| compound | case | functional | remark | result |
|---|---|---|---|---|
| adsorbed Al(CH<sub>3</sub>)<sub>3</sub> on Ru(10-15) with preadsorbed CH<sub>3</sub> at 7.4 per nm² | supercell area of 1.35 nm² | rev-vdW-DF2 | a bond is so stretched that an adsorbate may be little more than its pieces; the layer rearranges into a higher form than its reference, and a lower one may exist; an adsorbed state may be short-lived | shortest bond from adsorbate Al to surface Ru 2.54 Å; shortest bond from adsorbate C to surface Ru 2.17 Å; longest Al-C bond length within the adsorbate 2.36 Å |
| Al(CH<sub>3</sub>)<sub>3</sub>F on Al/Ru-terminated RuAl(110) | - | rev-vdW-DF2 | a bond is so stretched that an adsorbate may be little more than its pieces; some starts fell apart, so it may be short-lived | shortest bond from adsorbate Al to surface Ru 2.69 Å; shortest bond from adsorbate Al to surface Al 2.79 Å; shortest bond from adsorbate C to surface Ru 2.23 Å; shortest bond from adsorbate H to surface Ru 1.83 Å; shortest bond from adsorbate F to surface Al 1.93 Å; longest Al-C bond length within the adsorbate 2.00 Å |